lanthanum silver selenide (LaAgSe₂) (space group P2/m, No. 10) by HSE06 => theoretical bandgap 2.6 eV
Ga₅As₂Sb₃ (space group I4̄m2, No. 119) by LDA (remark: doubtful: the gap is so narrow that the bands may be crossed or inverted) => theoretical bandgap 0.0 eV